First-principles data

Q: What does transition-state theory on rev-vdW-DF2//r2SCAN+rVV10 give for the reaction Ru(acac)2* + H2 → RuH(acac)* + Hacac on amorphous Ta2O5 with 4.7 OH per nm², carrying the product of O-H* + Ru(acac)3 → O-Ru(acac)2* + Hacac (1.27 nm² cell, gas at 10 Pa) (remark: not checked against measurements; a higher saddle may lie on the way; an unconfirmed saddle; from a constrained structure, not a true saddle; one patch of a glass that a learned potential made; the slab has a lower form)?
A: The Arrhenius activation energy of the reaction from the adsorbed state (250 °C) is 1.32 eV and the log10 of the rate constant of the reaction from the adsorbed state in s⁻¹ (250 °C) is -0.1.

Q: What does HSE06-D3(BJ)//r2SCAN+rVV10 give for the reaction O-[C3H9Si]* + MoO2Cl2 → O-MoOCl2(O[C3H9Si])* at a full inhibitor layer of (dimethylamino)trimethylsilane (bound by SiMe3(NMe2) + H* → SiC3H9* + C2H7N; 3.3 per nm²), less one molecule per cell, on Si₀.₅Ge₀.₅(100) surface with each dimer's Si bearing OH and its Ge bearing H, on alternate sides of the dimer row (1.22 nm² cell) (remark: not checked against measurements; one random arrangement of the alloy)?
A: The transition-state energy (relative to the separated reactants) is 0.94 eV, the activation barrier (from the adsorbed state) is 1.89 eV and the reaction energy (from the separated reactants to the adsorbed products) is -0.33 eV.

Task: estimate the transition-state theory on r2SCAN+rVV10 result for bis(acetylacetonato)dioxomolybdenum adsorbed on a full inhibitor layer of aniline (bound by aniline → C6H6N* + ½ H2; 4.5 per nm²) on clean (100)-oriented TiN surface (1.78 nm² cell) (remark: not checked against measurements; its electronic state is in doubt; with estimated vibrations).
Answer: log10 of the rate constant of molecular desorption in s⁻¹ (150 °C) 11.8

Task: estimate the rev-vdW-DF2//r2SCAN+rVV10 result for the reaction MoOF3* + H2 → MoHF3(OH)* on O-MoOF₃*-bearing amorphous MoO₃ surface (4.1 OH per nm², representing native MoOx) formed by O-H* + MoOF₄ → O-MoOF₃* + HF (1.46 nm² cell) (remark: not checked against measurements; one patch of a glass that a learned potential made; the precursor's own reaction is doubtful).
Answer: reaction energy (from the separated reactants to the adsorbed products) 1.05 eV

Q: What does optB88-vdW//r2SCAN+rVV10 give for Mo(CO)6 adsorbed on a full inhibitor layer of diethyl sulfide (bound by Et2S → C2H5S* + C2H5*; 2.6 per nm²) on Mo (110), bare (1.54 nm² cell) (remark: not checked against measurements)?
A: The molecular adsorption energy (negative if bound) is -0.66 eV.

Q: What does ωB97M-V//r2SCAN+rVV10 give for the reaction N-H* + Ru(EtCp)2 → N-Ru(EtCp)* + EtCpH (Ru(EtCp)2 = bis(ethylcyclopentadienyl)ruthenium) at a full inhibitor layer of (3-aminopropyl)triethoxysilane (bound by APTES → SiC9H22NO3* + H*; 1.7 per nm²) on a-Si₃N₄ with an areal density of 4.3 per nm² for NH₂ and 4.3 per nm² for NH (1.16 nm² cell) (remark: not checked against measurements; its edge-sharing tetrahedra may be unusually reactive; one patch of a glass that a learned potential made; the reference layer relaxed to a lower form; the slab has a lower form)?
A: The reaction energy (from the separated reactants to the adsorbed products) is 1.71 eV.

Task: estimate the transition-state theory on rev-vdW-DF2//r2SCAN+rVV10 result for tricarbonyl(trimethylenemethane)ruthenium adsorbed on a full inhibitor layer of 1,3-diisopropylimidazol-2-ylidene (bound by IiPr → C9H15N2* + ½ H2; 1.9 per nm²) on bare Ru(0001) (1.57 nm² cell, gas at 10 Pa) (remark: not checked against measurements; with estimated vibrations).
Answer: log10 of the equilibrium fractional coverage by the intact molecule, ignoring reactions (250 °C) -10.8

Task: estimate the rev-vdW-DF2//r2SCAN+rVV10 result for the reaction F* + MoO2Cl2 → MoO2FCl2* (bound by one of its O in the place of that F) on amorphous HfO2 with 6.7 F per nm² (1.19 nm² cell) (remark: r2SCAN+rVV10 missed its lab check on barriers; a lower path may exist; includes a rearrangement of the surface; one patch of a glass that a learned potential made; the slab has a lower form).
Answer: activation barrier (from the adsorbed state) 1.13 eV

Q: What does optB88-vdW//r2SCAN+rVV10 give for the reaction Ru(tmm)(CO)3 → Ru(tmm)(CO)2* + CO* (Ru(tmm)(CO)3 = tricarbonyl(trimethylenemethane)ruthenium) at a full inhibitor layer of 1,2,4-triazole (bound by triazole → C2H2N3* + ½ H2; 5.4 per nm²) on Cu (111), bare (1.48 nm² cell) (remark: not checked against measurements; a spectator ligand has slipped on or left its metal; the inhibitors move aside, over an unknown barrier)?
A: The transition-state energy (relative to the separated reactants) is 1.58 eV, the activation barrier (from the adsorbed state) is 2.16 eV and the shift of the transition-state energy by the inhibitor (inhibited less uninhibited surface, each at its best site) is 1.62 eV.

Task: estimate the r2SCAN+rVV10 result for the reaction HfCl4 → HfCl3* + Cl* at a full inhibitor layer of (dimethylamino)dimethyl(3,3,3-trifluoropropyl)silane (bound by SiMe2(C2H4CF3)(NMe2) → SiC6H13NF3* + CH3*; 1.3 per nm²), less one molecule per cell, on W (110), bare (1.48 nm² cell).
Answer: Bader charge of the reacting W atom at the transition state 0.12 e, Bader charge of the reacting Hf atom at the transition state 1.84 e and Bader charge of the reacting Cl atom at the transition state -0.66 e

Q: What does optB88-vdW//r2SCAN+rVV10 give for the reaction Ru(EtCp)(dmpd) → C14H19Ru* + H* (by C-H scission; Ru(EtCp)(dmpd) = (2,4-dimethylpentadienyl)(ethylcyclopentadienyl)ruthenium) on clean C54-TiSi₂(001) surface (1.57 nm² cell) (remark: r2SCAN+rVV10 missed its lab check on barriers; a higher saddle may lie on the way; its electronic state is in doubt; the adsorbed molecule has a nearly broken bond; the slab has a lower form)?
A: The activation barrier (from the adsorbed state) is 0.79 eV.

Task: estimate the transition-state theory on rev-vdW-DF2//r2SCAN+rVV10 (no better than guessing on published processes) result for the initial uptake of RuO4 with no inhibitor on bare Ru(0001) versus α-cristobalite SiO2(101) with 4.9 Si-H per nm² (precursor at 10 Pa) (remark: this method missed its lab check on sticking probabilities; first steps on ideal surfaces, not a film's selectivity; this approach missed its lab check on selectivity; uptake on H-terminated cristobalite may be too low; uptake on Ru(0001) may be too high).
Answer: log10 of the uptake rate on Ru(0001) over that on H-terminated cristobalite (150 °C) 5.5, log10 of the uptake rate on Ru(0001) over that on H-terminated cristobalite (250 °C) 5.1 and log10 of the uptake rate on Ru(0001) over that on H-terminated cristobalite (350 °C) 4.7

Q: What does r2SCAN+rVV10 give for HfCl4 adsorbed on a full inhibitor layer of ethanol (bound by EtOH → C2H5O* + ½ H2; 7.8 per nm²), less one molecule per cell, on bare cubic TaN(100), distorted (1.54 nm² cell) (remark: not checked against measurements; its electronic state is in doubt; the adsorbed precursor has a lower state, perhaps behind a barrier; the ideal slab's distortion is peculiar to this cell)?
A: The molecular adsorption energy (negative if bound) is -0.40 eV.

Q: What does transition-state theory on optB88-vdW//r2SCAN+rVV10 (no better than guessing on published processes) give for the initial uptake of tris(acetylacetonato)ruthenium with no inhibitor on clean Ru(0001) slab relative to AlN(0001) with NH₃ on one quarter of the topmost Al atoms and NH₂ on all the others (precursor at 10 Pa) (remark: r2SCAN+rVV10 missed its lab check on sticking probabilities; first steps on ideal surfaces, not a film's selectivity; this approach missed its lab check on selectivity; uptake on AlN may be too high; uptake on Ru(0001) may be too high)?
A: The log10 of the uptake rate on Ru(0001) over that on AlN (150 °C) is 9.2, the log10 of the uptake rate on Ru(0001) over that on AlN (250 °C) is 9.1 and the log10 of the uptake rate on Ru(0001) over that on AlN (350 °C) is 9.0.

Q: What does rev-vdW-DF2//r2SCAN+rVV10 give for the reaction Ru(EtCp)(dmpd) → Ru(EtCp)* + dmpd* (Ru(EtCp)(dmpd) = (2,4-dimethylpentadienyl)(ethylcyclopentadienyl)ruthenium) on Co (0001), bare (0.84 nm² cell) (remark: r2SCAN+rVV10 missed its lab check on barriers; a lower, reacted state exists; crowded by its periodic images)?
A: The activation barrier (from the adsorbed state) is 0.58 eV.

Q: What does transition-state theory on optB88-vdW//r2SCAN+rVV10 give for the reaction MoOCl4 → MoOCl3* + Cl* (opening one of the surface's Si-Si bonds) on H-capped silicon (100)-(2×1) surface, one H on each atom of the dimers (1.18 nm² cell, gas at 10 Pa) (remark: r2SCAN+rVV10 missed its lab check on sticking probabilities; a higher saddle may lie on the way; a spin crossing wasn't calculated; an electron probably moves on adsorption; an unconfirmed saddle; from a constrained structure, not a true saddle; its electronic state is in doubt; the path was followed in a higher electronic state)?
A: The log10 of the net rate per site in s⁻¹, ignoring competing reactions (150 °C) is -3.0, the log10 of the net rate per site in s⁻¹, ignoring competing reactions (250 °C) is -2.4, the log10 of the net rate per site in s⁻¹, ignoring competing reactions (350 °C) is -2.1 and the log10 of the net rate per site in s⁻¹, ignoring competing reactions (450 °C) is -3.0.